{"compound": "SnVO4", "space_group": "Cmmm", "method": "r²SCAN+U", "phonon mean free path at 50% cumulative lattice thermal conductivity at room temperature (BTE, r2SCAN+U) [nm]": 33.6, "r2SCAN+U BTE 4ph share of heat-carrying phonon scattering at room temperature [%]": 6.0}
{"compound": "CuNb2O6", "space_group": "Pbcn", "method": "r²SCAN+U", "phonon mean free path at 50% cumulative lattice thermal conductivity at room temperature (BTE, r2SCAN+U) [nm]": 19.3, "r2SCAN+U BTE 4ph share of heat-carrying phonon scattering at room temperature [%]": 7.3, "fraction of bulk lattice thermal conductivity retained at a grain size of 50 nm (300 K, r2SCAN+U) [%]": 70.8}